| formula | symmetry | functional | rms displacement at 298 K (V, a) [Å] | rms displacement at 298 K (V, b) [Å] | rms displacement at 298 K (V, c) [Å] | rms displacement at 298 K (O, a) [Å] | rms displacement at 298 K (O, b) [Å] | rms displacement at 298 K (O, c) [Å] |
|---|---|---|---|---|---|---|---|---|
| monoclinic H2 O3 V1 | C2/c | r²SCAN+U+rVV10 | 0.073 | 0.066 | 0.064 | 0.093 | 0.080 | 0.086 |